Relaxed structures from a DFT study of one NO molecule in porous organosilicate glass (SiCOH) with two methyl groups to three Si (modelled as Si27C18O45H54)

They can include metastable forms, forms that only their symmetry keeps from distorting, and reference structures, such as a clean host or a free molecule. Many lattices were held, and may come from another functional. Learned potentials proposed many of the starting structures, and made any amorphous part.

A cell of the film with one added NO (18 C, 54 H, 1 N, 46 O and 27 Si atoms, net moment 1 μB), relaxed in r2SCAN+rVV10:
146
Lattice="13.1147 -0.3886 -0.0922 -0.3884 13.3201 0.3641 -0.1153 0.3827 12.5071" pbc="T T T"
O 9.894 -0.149 -0.028
O 3.183 1.03 0.223
C 10.521 10.484 0.238
H 11.443 9.9 0.338
O 0.957 5.229 0.402
Si 10.861 12.283 0.454
Si 8.404 -0.17 0.621
H 11.559 3.011 0.687
Si 2.074 11.113 0.742
Si 2.374 5.742 1.017
H 9.813 10.127 0.994
O 8.038 1.316 1.172
O 1.715 9.65 1.298
H 3.515 3.623 1.468
Si 3.114 0.402 1.702
H 6.246 3.736 1.68
H 7.902 4.367 1.655
O 2.032 7.076 1.862
O 11.556 12.565 1.901
O 2.473 12.118 1.952
C 3.154 4.458 2.078
C 7.183 3.787 2.243
H 6.769 9.328 2.192
O 8.05 12.104 2.237
O 4.523 0.661 2.431
O 1.935 1.117 2.549
N 11.905 5.359 2.501
Si 2.036 8.565 2.468
H 4.443 8.913 2.497
Si 7.833 2.103 2.579
H 4.004 4.863 2.635
H 2.43 4.054 2.794
O 12.847 5.092 3.132
H 6.992 4.329 3.175
H 8.221 9.186 3.194
C 7.196 9.574 3.168
O 12.608 10.538 3.201
C 3.655 8.94 3.256
O 9.249 2.159 3.371
Si 11.827 11.95 3.364
Si 5.596 0.198 3.545
O 6.81 1.259 3.538
O 0.793 8.631 3.515
Si 7.24 11.388 3.455
O 5.74 12.033 3.532
H 3.672 9.935 3.713
H 6.617 9.055 3.937
Si 1.243 1.058 4.009
H 3.905 8.197 4.021
O 10.461 11.675 4.165
Si 0.072 9.825 4.327
O -0.408 13.375 4.33
H 2.176 6.028 4.406
H 10.453 6.206 4.419
O 0.72 2.52 4.469
Si 9.808 1.961 4.887
O 11.286 2.623 4.903
O 7.968 11.721 4.871
O 4.931 0.199 5.011
O 2.308 0.532 5.092
O 11.971 8.817 5.098
O 9.949 0.389 5.254
O 1.172 10.559 5.259
H 2.888 4.79 5.448
C 2.413 5.777 5.444
Si 9.467 12.11 5.378
C 10.307 6.514 5.458
H 9.366 7.071 5.524
Si 12.768 2.558 5.553
H 3.136 6.504 5.823
H 8.528 3.825 5.861
H 7.712 2.271 6.112
C 8.687 2.77 6.107
O -0.007 4.449 6.127
H 10.213 5.609 6.068
Si 11.709 7.533 6.065
O -0.017 7.08 6.224
Si 3.216 13.374 6.299
H 3.449 8.801 6.377
Si 0.884 5.751 6.464
H 12.719 0.351 6.672
Si 1.887 10.644 6.71
O 3.018 11.806 6.673
H 9.775 10.155 6.83
C 9.878 11.238 6.939
C 12.862 1.392 6.979
H 9.1 2.718 7.12
H 3.772 2.132 7.23
H 2.003 8.248 7.243
C 2.721 9.065 7.151
H 10.914 11.437 7.236
C 3.811 1.061 7.457
O 11.359 8.123 7.538
H 0.72 1.852 7.571
H 12.096 1.627 7.726
O 0.712 11.037 7.775
H 9.224 11.57 7.752
H 4.78 0.856 7.923
O 1.283 5.714 8.044
H 3.252 9.148 8.101
H 3.026 0.841 8.19
H 4.689 10.764 8.807
H 4.859 7.333 8.982
Si 11.697 8 9.12
O 12.524 6.621 9.345
Si 0.503 10.863 9.368
Si 0.8 6.196 9.508
H 2.893 3.469 9.581
H 4.597 5.689 9.575
O 12.614 9.256 9.584
C 4.744 11.102 9.846
H 4.74 12.196 9.84
C 4.752 6.726 9.888
H 9.549 7.085 9.854
H 9.535 8.855 9.876
O 1.94 10.587 10.039
O -0.134 12.226 9.967
H 4.213 2.394 10.092
O 1.934 7.163 10.132
C 10.142 7.972 10.096
H 5.7 10.773 10.261
C 3.406 3.041 10.448
O 0.565 4.874 10.402
H 5.694 6.776 10.442
O 1.459 0.965 10.675
Si 3.34 10.467 10.849
Si 3.35 7.334 10.914
H 7.031 0.394 11.03
H 3.856 3.862 11.019
H 10.35 7.962 11.171
O 3.56 8.91 11.252
Si 0.057 13.062 11.339
Si 2.236 2.124 11.523
H 11.238 2.937 11.5
H 9.982 10.665 11.757
H 6.911 12.026 11.846
O 11.748 13.209 11.788
Si 0.266 4.434 11.948
H 11.002 4.628 12
O 1.135 3.087 12.214
C 11.604 3.728 12.163
O 3.204 11.359 12.212
C 6.661 13.017 12.237
O 3.283 6.502 12.308
O 0.666 12.083 12.48
H 5.651 12.967 12.66

A cell of the film with one added NO (18 C, 54 H, 1 N, 46 O and 27 Si atoms, net moment 1 μB), relaxed in r2SCAN+rVV10:
146
Lattice="13.1147 -0.3886 -0.0922 -0.3884 13.3201 0.3641 -0.1153 0.3827 12.5071" pbc="T T T"
O 9.886 -0.156 0.001
O 3.153 1.006 0.239
C 10.499 10.475 0.271
O 0.915 5.207 0.369
H 11.417 9.886 0.378
Si 10.852 12.274 0.468
Si 8.387 -0.178 0.633
H 11.48 3.022 0.55
Si 2.054 11.093 0.755
Si 2.309 5.729 1.027
H 9.786 10.131 1.029
O 8.007 1.312 1.163
O 1.693 9.628 1.305
H 3.454 3.613 1.472
H 7.886 4.367 1.637
Si 3.096 0.379 1.718
H 6.227 3.744 1.682
O 1.915 7.047 1.879
O 11.572 12.565 1.902
O 2.452 12.095 1.968
C 3.085 4.443 2.085
C 7.171 3.792 2.233
H 6.74 9.338 2.237
O 8.016 12.111 2.26
O 4.508 0.642 2.44
O 11.794 5.217 2.413
H 4.426 8.763 2.418
Si 2.006 8.541 2.474
O 1.925 1.099 2.57
Si 7.816 2.106 2.568
H 3.933 4.848 2.648
H 2.361 4.033 2.796
N 12.74 5.175 3.093
H 6.992 4.336 3.166
C 3.666 8.857 3.2
H 8.195 9.188 3.236
C 7.173 9.583 3.212
O 12.64 10.573 3.236
O 9.241 2.156 3.347
Si 11.827 11.969 3.375
O 6.795 1.271 3.537
Si 7.225 11.398 3.492
Si 5.58 0.211 3.569
O 0.803 8.659 3.561
H 3.746 9.866 3.619
O 5.723 12.037 3.592
Si 1.236 1.061 4.032
H 3.904 8.132 3.984
H 6.591 9.071 3.983
O 10.45 11.678 4.152
H 10.506 6.452 4.252
O 12.671 13.025 4.261
H 2.156 6.05 4.361
Si 0.119 9.876 4.37
O 0.752 2.536 4.491
O 11.304 2.636 4.842
Si 9.823 1.977 4.855
O 7.971 11.737 4.897
O 4.915 0.253 5.035
O 2.285 0.504 5.115
O 9.965 0.408 5.239
O 12.037 8.906 5.191
C 10.371 6.583 5.329
O 1.252 10.609 5.262
H 2.877 4.805 5.385
C 2.409 5.795 5.393
Si 9.477 12.127 5.379
Si 12.768 2.595 5.537
H 9.407 7.074 5.497
H 8.586 3.866 5.833
H 10.334 5.587 5.784
H 3.143 6.515 5.765
Si 3.596 0.085 5.966
H 7.747 2.328 6.104
C 8.731 2.81 6.083
O -0.029 4.499 6.083
Si 11.736 7.566 6.068
O 0.014 7.123 6.25
Si 0.897 5.774 6.435
H 3.527 8.847 6.381
H 12.687 0.416 6.706
Si 1.937 10.662 6.73
O 3.053 11.84 6.739
H 9.805 10.185 6.846
C 9.915 11.269 6.941
C 12.832 1.463 6.992
H 9.155 2.756 7.091
C 2.779 9.081 7.145
H 3.758 2.184 7.238
H 2.066 8.256 7.195
H 10.958 11.467 7.212
C 3.763 1.115 7.476
H 0.684 1.93 7.595
O 11.307 8.06 7.557
H 12.057 1.721 7.722
O 0.736 11.014 7.782
H 9.28 11.613 7.764
H 4.704 0.892 7.989
O 1.328 5.694 8.007
H 3.286 9.137 8.111
H 2.943 0.918 8.175
H 4.676 10.783 8.82
H 4.952 7.275 9.073
Si 11.707 7.948 9.127
O 12.58 6.594 9.323
Si 0.498 10.834 9.37
Si 0.856 6.17 9.476
H 2.907 3.439 9.595
O 12.602 9.229 9.563
H 4.688 5.646 9.705
H 4.684 12.216 9.85
H 9.621 6.961 9.943
C 4.718 11.123 9.858
C 4.818 6.694 9.991
H 9.546 8.73 9.975
O -0.146 12.194 9.971
H 4.217 2.367 10.137
O 1.993 7.132 10.102
O 1.924 10.552 10.063
C 10.193 7.868 10.163
H 5.682 10.823 10.277
O 0.626 4.842 10.363
C 3.401 3.013 10.473
H 5.738 6.774 10.579
O 1.446 0.935 10.676
Si 3.373 7.321 10.943
Si 3.331 10.456 10.863
H 7.054 0.351 11.014
H 3.837 3.834 11.054
H 10.449 7.861 11.227
O 3.576 8.902 11.258
Si 0.041 13.033 11.341
H 11.226 2.95 11.356
Si 2.215 2.095 11.531
H 11.001 4.645 11.844
H 9.96 10.649 11.79
O 11.729 13.181 11.784
Si 0.256 4.412 11.897
H 6.918 11.991 11.87
C 11.577 3.734 12.035
O 1.101 3.058 12.204
O 3.188 11.341 12.23
C 6.665 12.991 12.236
O 3.244 6.52 12.352
O 0.647 12.062 12.49
H 5.648 12.952 12.641

A cell of the film with one added NO (18 C, 54 H, 1 N, 46 O and 27 Si atoms, net moment 1 μB), relaxed in r2SCAN+rVV10:
146
Lattice="13.1147 -0.3886 -0.0922 -0.3884 13.3201 0.3641 -0.1153 0.3827 12.5071" pbc="T T T"
O 9.849 -0.238 -0.007
C 11.535 3.255 0.032
O 3.112 1.056 0.204
C 10.486 10.404 0.343
H 11.416 9.828 0.411
Si 10.827 12.212 0.454
Si 8.366 -0.198 0.655
O 0.8 5.103 0.688
Si 2.025 11.091 0.718
H 11.457 2.907 1.068
O 8.057 1.316 1.162
Si 2.239 5.683 1.172
H 9.828 10.082 1.157
O 1.653 9.649 1.317
H 6.326 3.8 1.6
H 8 4.381 1.558
Si 3.13 0.392 1.669
H 3.388 3.598 1.75
O 1.932 7.083 1.917
O 2.465 12.115 1.897
O 11.588 12.56 1.857
C 7.265 3.84 2.161
H 4.493 8.766 2.226
O 4.587 0.618 2.313
C 3.105 4.508 2.29
O 7.983 12.119 2.306
Si 7.863 2.146 2.545
Si 2.078 8.584 2.472
H 6.771 9.321 2.528
O 2.02 1.104 2.6
H 4.017 4.952 2.703
H 2.452 4.211 3.117
H 7.091 4.412 3.078
C 3.792 8.907 3.056
O 12.692 10.59 3.207
Si 11.867 11.982 3.333
O 9.273 2.181 3.35
H 3.912 9.931 3.426
Si 5.582 0.301 3.547
O 6.797 1.36 3.506
H 8.253 9.274 3.497
C 7.224 9.649 3.467
Si 7.255 11.479 3.613
O 0.986 8.753 3.666
O 5.752 12.107 3.742
H 4.081 8.217 3.857
Si 1.23 1.133 4.008
H 11.31 6.348 4.031
O 10.496 11.687 4.126
O 0.668 2.616 4.327
H 6.671 9.192 4.293
O -0.408 13.437 4.298
Si 0.266 10.003 4.391
H 9.887 7.079 4.803
Si 9.876 2.049 4.856
O 11.283 2.855 4.871
O 4.825 0.461 4.955
H 2.777 6.221 5.036
C 10.836 6.567 4.993
O 8.056 11.918 4.962
O 10.19 0.495 5.206
O 2.209 0.704 5.212
O 1.372 10.87 5.198
O 12.26 9.026 5.301
Si 12.806 2.8 5.423
Si 9.604 12.218 5.382
H 10.623 5.609 5.477
O 0.124 4.722 5.804
H 8.501 3.802 5.911
Si 3.578 0.306 5.98
H 3.076 4.779 6.009
Si 11.937 7.607 6.032
H 7.754 2.202 6.069
C 8.706 2.743 6.1
C 2.712 5.812 6.05
H 2.5 8.485 6.292
O 0.253 7.267 6.429
Si 0.967 5.82 6.639
H 3.382 6.382 6.699
H 3.994 9.36 6.67
Si 2.034 10.835 6.685
H 12.721 0.727 6.77
O 3.075 12.074 6.812
C 2.938 9.248 6.94
H 9.888 10.28 6.864
C 10.058 11.359 6.939
C 12.948 1.782 6.956
H 9.115 2.653 7.112
H 3.846 2.429 7.205
H 11.123 11.506 7.157
N 6.433 11.661 7.188
O 11.219 7.961 7.447
C 3.833 1.364 7.458
H 0.843 2.228 7.467
O 6.543 12.74 7.618
H 12.255 2.145 7.724
O 0.801 11.036 7.733
H 9.483 11.746 7.786
H 4.786 1.124 7.94
H 2.872 8.883 7.969
H 3.032 1.195 8.186
O 0.912 5.461 8.23
H 4.715 10.236 8.911
Si 11.536 8.004 9.041
H 4.702 7.291 9.1
Si 0.471 10.814 9.298
O 12.317 6.64 9.447
O 12.482 9.275 9.388
H 4.403 5.61 9.564
H 4.548 11.872 9.56
H 2.605 3.595 9.652
Si 0.524 6.116 9.661
H 9.314 7.264 9.746
H 9.418 9.031 9.696
C 4.651 10.818 9.835
O -0.111 12.192 9.919
C 4.564 6.619 9.955
C 9.958 8.12 9.971
O 1.834 10.401 10.049
H 3.998 2.587 10.099
O 1.75 7.04 10.178
H 5.595 10.7 10.377
C 3.16 3.168 10.494
H 5.495 6.617 10.53
O 1.354 0.969 10.687
O 0.221 4.898 10.666
Si 3.227 10.295 10.87
H 6.998 0.304 11.049
Si 3.153 7.193 10.991
H 10.136 8.14 11.05
H 3.57 3.991 11.09
Si 0.001 13.017 11.305
O 3.377 8.758 11.374
Si 2.079 2.141 11.561
O 11.655 13.091 11.722
H 11.002 2.859 11.895
H 9.884 10.54 11.901
H 6.806 11.955 11.966
Si 0.053 4.366 12.201
O 3.132 11.282 12.169
O 0.941 3.008 12.318
C 6.6 12.979 12.296
H 10.805 4.538 12.437
O 3.067 6.338 12.37
O 0.615 12.058 12.46
H 5.591 12.998 12.721

A cell of the film with one added NO (18 C, 54 H, 1 N, 46 O and 27 Si atoms, net moment 1 μB), relaxed in r2SCAN+rVV10:
146
Lattice="13.1147 -0.3886 -0.0922 -0.3884 13.3201 0.3641 -0.1153 0.3827 12.5071" pbc="T T T"
O 9.851 -0.277 -0.05
O 3.134 0.999 0.153
C 10.485 10.363 0.313
H 11.413 9.786 0.391
Si 10.828 12.172 0.42
O 0.824 5.058 0.618
Si 2.04 11.026 0.657
H 11.47 2.87 0.993
Si 7.977 13.05 0.972
O 7.993 1.255 1.054
Si 2.262 5.633 1.11
H 9.82 10.045 1.124
O 1.681 9.581 1.258
H 7.964 4.315 1.485
Si 3.142 0.326 1.614
H 6.286 3.763 1.643
H 3.426 3.546 1.651
O 2.483 12.049 1.835
O 11.579 12.524 1.826
O 1.953 7.019 1.88
C 7.266 3.775 2.132
C 3.129 4.441 2.209
O 4.59 0.552 2.277
H 4.495 8.705 2.279
O 8.022 12.112 2.306
Si 2.07 8.524 2.432
H 6.803 9.313 2.374
O 2.02 1.03 2.537
Si 7.856 2.067 2.46
H 4.033 4.885 2.64
H 2.474 4.119 3.024
H 7.168 4.335 3.068
C 3.76 8.857 3.077
O 9.291 2.067 3.221
O 12.668 10.547 3.17
C 7.24 9.592 3.336
Si 11.855 11.946 3.304
O 6.812 1.281 3.444
H 8.269 9.215 3.362
H 3.866 9.887 3.437
Si 5.596 0.225 3.499
O 0.935 8.69 3.588
Si 7.268 11.414 3.569
O 5.757 12.029 3.683
H 4.016 8.179 3.898
Si 1.252 1.069 3.955
H 11.256 6.304 3.973
H 6.675 9.09 4.127
O 10.488 11.662 4.102
O 0.726 2.563 4.286
Si 0.238 9.938 4.336
O -0.408 13.399 4.263
Si 9.872 1.989 4.741
O 11.309 2.739 4.728
H 9.842 7.02 4.774
O 4.859 0.388 4.919
H 2.712 6.137 4.91
C 10.796 6.51 4.945
O 8.043 11.798 4.947
O 2.237 0.616 5.144
O 1.362 10.784 5.141
O 10.109 0.445 5.18
Si 12.806 2.717 5.347
O 12.236 8.962 5.251
H 10.596 5.547 5.422
Si 9.577 12.161 5.36
H 8.559 3.854 5.669
O 0.075 4.645 5.758
Si 3.598 0.214 5.924
H 7.75 2.298 5.931
C 8.722 2.803 5.93
H 3.033 4.697 5.878
C 2.673 5.731 5.927
Si 11.911 7.541 5.978
H 2.413 8.386 6.302
O 0.225 7.191 6.356
Si 0.944 5.746 6.561
H 3.36 6.301 6.557
H 3.942 9.231 6.595
Si 2.023 10.758 6.628
H 12.711 0.632 6.676
O 3.093 11.975 6.731
H 9.96 10.237 6.835
C 12.915 1.689 6.876
H 9.123 2.768 6.948
C 2.895 9.158 6.907
C 10.07 11.323 6.916
H 11.123 11.527 7.141
H 3.835 2.325 7.172
C 3.833 1.258 7.416
H 0.797 2.147 7.417
O 11.209 7.892 7.402
H 12.195 2.034 7.626
O 0.797 11.004 7.676
H 9.47 11.675 7.761
H 4.785 1.026 7.905
H 2.86 8.828 7.95
H 3.03 1.075 8.138
O 0.931 5.403 8.156
H 4.74 10.206 8.838
H 4.739 7.206 9.036
Si 11.551 7.941 8.992
Si 0.47 10.769 9.24
O 12.487 9.223 9.323
O 12.353 6.587 9.386
H 4.556 11.843 9.474
H 2.622 3.52 9.591
H 4.464 5.536 9.553
Si 0.557 6.057 9.591
H 9.353 7.173 9.743
H 9.426 8.941 9.676
C 4.662 10.791 9.758
C 4.608 6.559 9.911
C 9.987 8.041 9.947
O -0.117 12.139 9.875
H 4.011 2.504 10.039
O 1.839 10.356 9.982
O 1.79 6.975 10.099
H 5.599 10.685 10.311
C 3.179 3.095 10.432
H 5.537 6.59 10.49
O 1.365 0.904 10.647
O 0.256 4.839 10.597
Si 3.24 10.255 10.79
Si 3.185 7.145 10.924
N 6.793 2.88 11.001
H 3.599 3.917 11.022
H 10.186 8.073 11.022
O 3.402 8.716 11.283
Si 0.005 12.957 11.264
H 6.63 13.36 11.349
O 6.527 3.934 11.42
Si 2.098 2.08 11.51
O 11.665 13.041 11.691
H 11.025 2.815 11.819
H 9.89 10.496 11.868
H 6.847 11.747 12.048
Si 0.079 4.316 12.134
O 3.14 11.23 12.1
O 0.965 2.957 12.263
O 3.089 6.309 12.313
C 6.621 12.792 12.284
H 10.834 4.498 12.351
O 0.62 11.988 12.412
C 11.442 3.596 12.463
H 5.606 12.83 12.694

A cell of the film with one added NO (18 C, 54 H, 1 N, 46 O and 27 Si atoms, net moment 1 μB), relaxed in r2SCAN+rVV10:
146
Lattice="13.2797 -0.2623 0.3669 -0.2554 13.3476 0.0317 0.3638 0.0324 12.6453" pbc="T T T"
Si 6.655 3.283 0.285
O 10.132 1.56 0.423
O 3.381 0.442 0.543
O 8.248 3.391 0.522
O 4.178 6.501 0.598
O 5.037 8.974 0.613
Si 3.713 8.044 0.691
O 6.71 10.976 0.72
Si 11.989 4.673 0.964
Si 12.083 12.338 1.033
Si 7.432 12.361 1.09
O 11.673 8.335 1.185
Si 9.532 2.776 1.291
H 1.361 2.499 1.377
O 10.651 3.908 1.478
O 6.576 0.081 1.553
O 5.961 2.633 1.595
H 12.518 1.315 1.708
H 0.631 5.976 1.702
H 2.904 3.264 1.758
O 12.013 10.895 1.756
Si 3.046 0.856 2.075
C 2.202 2.484 2.075
O 2.934 8.247 2.079
O 0.561 9.358 2.066
C 12.364 0.36 2.219
Si 12.266 9.388 2.254
O 8.51 12.109 2.266
C 12.994 5.216 2.404
Si 5.968 1.271 2.466
H 11.402 0.416 2.739
O 9.107 2.227 2.744
H 0.003 4.629 2.664
O 1.928 13.042 2.84
O 4.46 0.931 2.901
H 13.158 0.216 2.954
H 12.426 5.923 3.019
Si 1.876 9.089 2.977
H 1.833 2.745 3.072
O 2.567 10.516 3.35
O 11.51 9.158 3.666
O 6.843 1.449 3.814
Si 8.582 12.008 3.894
Si 2.064 11.914 4.009
Si 8.442 1.642 4.102
H 1.023 7.169 4.248
H 6.924 10.226 4.232
H 6.159 11.815 4.205
O 9.879 11.137 4.279
O 9.069 0.175 4.429
C 1.459 8.141 4.497
C 7.035 11.265 4.561
O 0.564 11.676 4.586
H 11.717 0.004 4.854
H 8.857 8.2 4.871
Si 10.673 9.85 4.874
H 4.243 12.474 4.999
H 2.353 7.967 5.105
H 0.734 8.694 5.104
H 8.281 3.763 5.3
C 3.21 12.433 5.351
C 8.716 2.782 5.509
C 9.537 8.615 5.622
H 3.209 0.08 5.695
H 9.786 2.916 5.696
H 7.019 11.283 5.656
C 12.153 -0.068 5.85
H 12.859 0.762 5.977
O 11.69 10.409 6.017
H 10.105 7.786 6.055
Si 12.735 11.656 6.115
H 3.153 11.727 6.187
H 8.257 2.39 6.421
H 8.936 9.062 6.421
H 11.348 0.061 6.577
O 0.18 11.846 7.207
H 1.838 1.322 7.397
H 11.705 2.823 7.845
H 10.224 1.86 7.922
H 3.019 3.853 8.024
H 2.943 0.156 8.153
O 9.434 11.906 8.169
C 1.984 0.67 8.266
H 6.235 0.747 8.293
C 10.962 2.397 8.526
H 4.478 4.729 8.494
Si 0.332 12.834 8.49
H 7.02 2.309 8.587
H 0.355 4.694 8.611
C 3.457 4.487 8.803
H 2.887 5.42 8.834
H 1.165 8.992 8.911
N 9.795 11.104 8.933
O 12.462 0.027 8.979
C 6.785 1.337 9.033
H 10.442 3.22 9.028
H 2.381 7.722 9.146
H 2.053 1.298 9.159
H 2.857 9.427 9.164
H 7.732 0.83 9.25
C 2.072 8.723 9.464
Si 11.711 1.241 9.744
O 0.556 11.901 9.8
H 0.585 5.839 9.95
H 6.265 5.932 9.905
C 13.327 4.677 9.999
H 12.261 4.926 9.983
H 4.979 7.13 10.141
H 11.452 7.696 10.155
H 5.411 9.76 10.212
O 4.401 2.302 10.316
H 6.418 11.216 10.341
Si 3.446 3.609 10.428
O 10.504 0.608 10.638
Si 5.822 1.556 10.582
C 5.784 6.584 10.642
H 7.125 9.623 10.642
O 12.794 1.966 10.72
O 1.941 3.135 10.814
Si 0.364 3.542 10.799
C 6.224 10.229 10.775
H 11.592 9.292 10.913
H 6.531 7.309 10.975
C 11.304 8.249 11.089
O 2.771 12.448 11.087
O 5.466 0.1 11.219
Si 1.275 11.845 11.243
H 10.236 8.236 11.327
Si 1.78 8.806 11.281
O 6.723 2.413 11.626
O 4.012 4.555 11.621
O 0.607 7.78 11.738
O 1.317 10.302 11.716
Si 5.171 5.6 12.076
O 3.148 8.421 12.056
Si 3.993 12.793 12.092
Si 10.316 0.243 12.198
O 0.491 12.696 12.362
O 8.569 12.986 12.44
Si 12.289 7.528 12.462
Si 5.795 10.414 12.558
O 13.208 3.68 12.677
O 6.423 4.792 12.721
O 11.871 5.977 12.713
O 11.156 12.503 12.69
O 4.526 11.42 12.754

A cell of the film with one added NO (18 C, 54 H, 1 N, 46 O and 27 Si atoms, net moment 1 μB), relaxed in r2SCAN+rVV10:
146
Lattice="13.2797 -0.2623 0.3669 -0.2554 13.3476 0.0317 0.3638 0.0324 12.6453" pbc="T T T"
Si 6.653 3.281 0.283
O 10.128 1.552 0.424
O 3.388 0.436 0.536
O 8.246 3.386 0.515
O 4.178 6.498 0.598
O 5.04 8.969 0.605
Si 3.715 8.041 0.692
O 6.706 10.975 0.735
Si 11.985 4.668 0.964
Si 12.081 12.334 1.032
Si 7.429 12.363 1.093
O 11.681 8.328 1.2
Si 9.528 2.771 1.288
H 1.356 2.485 1.361
O 6.575 0.088 1.548
O 10.647 3.902 1.474
O 5.96 2.639 1.598
H 12.512 1.313 1.703
H 2.896 3.256 1.745
H 0.63 5.963 1.706
O 12.016 10.892 1.757
Si 3.046 0.85 2.067
C 2.195 2.475 2.062
O 2.942 8.248 2.082
O 0.571 9.364 2.071
C 12.361 0.358 2.217
Si 12.274 9.389 2.263
O 8.509 12.119 2.268
C 12.991 5.204 2.406
Si 5.966 1.275 2.465
H 11.4 0.413 2.739
O 9.101 2.227 2.742
H -0.002 4.613 2.661
O 1.931 13.033 2.83
H 13.158 0.217 2.949
O 4.457 0.933 2.897
H 12.425 5.909 3.024
Si 1.885 9.088 2.983
H 1.822 2.737 3.057
O 2.578 10.513 3.361
O 11.521 9.163 3.677
O 6.839 1.448 3.814
Si 8.584 12.013 3.896
Si 2.068 11.914 4.008
Si 8.438 1.644 4.102
H 1.046 7.157 4.243
H 6.922 10.232 4.221
H 6.162 11.824 4.222
O 9.883 11.141 4.271
O 9.069 0.18 4.433
C 1.464 8.135 4.498
C 7.039 11.265 4.564
O 0.568 11.674 4.584
H 11.738 0.019 4.847
H 8.854 8.216 4.884
Si 10.676 9.859 4.878
H 4.243 12.489 5.005
H 2.351 7.974 5.119
H 0.722 8.678 5.094
H 8.27 3.766 5.303
C 3.208 12.448 5.351
C 8.711 2.786 5.508
C 9.541 8.626 5.63
H 3.202 0.099 5.682
H 9.78 2.924 5.692
H 7.033 11.268 5.659
C 12.17 -0.055 5.846
H 12.882 0.769 5.972
O 11.69 10.425 6.022
H 10.111 7.793 6.055
Si 12.742 11.664 6.113
H 3.146 11.752 6.194
H 8.258 2.389 6.421
H 8.95 9.074 6.435
H 11.363 0.083 6.57
O 0.191 11.853 7.204
H 1.846 1.328 7.414
H 11.69 2.813 7.836
H 10.213 1.843 7.925
H 3.024 3.847 8.019
N 9.451 11.822 8.081
H 2.945 0.155 8.168
C 1.988 0.671 8.28
H 6.237 0.765 8.282
C 10.951 2.388 8.522
H 4.474 4.735 8.492
Si 0.334 12.835 8.492
H 7.027 2.321 8.595
H 0.35 4.697 8.608
C 3.453 4.485 8.798
H 2.876 5.414 8.827
H 1.166 8.99 8.914
O 12.462 0.025 8.977
C 6.786 1.345 9.03
H 10.43 3.211 9.022
O 9.747 11.11 8.953
H 2.377 7.716 9.149
H 7.73 0.833 9.247
H 2.054 1.293 9.177
H 2.86 9.418 9.168
C 2.071 8.718 9.467
Si 11.707 1.237 9.741
O 0.55 11.896 9.8
H 0.578 5.841 9.948
H 6.238 5.949 9.887
C 13.321 4.678 9.997
H 12.255 4.926 9.981
H 4.97 7.159 10.166
H 11.443 7.712 10.169
H 5.44 9.788 10.199
O 4.398 2.302 10.315
Si 3.443 3.61 10.424
H 6.471 11.224 10.362
O 10.503 0.603 10.638
Si 5.818 1.554 10.578
C 5.777 6.593 10.643
O 12.791 1.967 10.714
H 7.145 9.614 10.655
O 1.938 3.137 10.811
Si 0.36 3.543 10.795
C 6.253 10.235 10.78
H 11.58 9.302 10.941
H 6.538 7.305 10.977
C 11.296 8.256 11.107
O 2.768 12.442 11.083
O 5.462 0.094 11.204
Si 1.271 11.84 11.242
Si 1.778 8.802 11.284
H 10.229 8.237 11.351
O 6.717 2.404 11.63
O 4.009 4.557 11.616
O 0.604 7.777 11.74
O 1.313 10.299 11.716
Si 5.17 5.6 12.073
O 3.144 8.417 12.061
Si 3.994 12.787 12.083
Si 10.313 0.236 12.198
O 0.489 12.694 12.36
O 8.566 12.978 12.438
Si 12.288 7.527 12.472
Si 5.802 10.412 12.558
O 13.204 3.679 12.673
O 6.424 4.79 12.711
O 11.868 5.976 12.718
O 4.528 11.413 12.743
O 11.152 12.496 12.69
